Computed values

Formula & Space group & System & Functional & Calculated bandgap energy [eV] \\
\hline
Ti3SiGe4 & P-43m & on the lattice of Sn3SiGe4 & HSEsol & 0.40 \\